Calculated properties

Formula; Symmetry; System; Functional; Remark; Result
SnTi₂Ba₃O₉; Cmm2; neutral O vacancy defect (next to 2 Ti), 30-site supercell; SCAN0; doubtful: the moment doesn't fit the electron count, so bands are partly filled on this k-mesh; "theoretical maximum bandgap in the neighbourhood of the Fermi energy 2.967 eV; theoretical energy gap between occupied and unoccupied states 0.000 eV; total spin moment ms of the cell 1.25 Bohr magnetons; largest atomic spin magnetic moment 0.185 Bohr magnetons"
RbLiZnO2; C2/m; S substituting for O (3-fold site), 8.33% S; r2SCAN+D4; -; "theoretical maximum bandgap in the neighbourhood of the Fermi energy 2.864 eV; theoretical energy gap between occupied and unoccupied states 2.864 eV"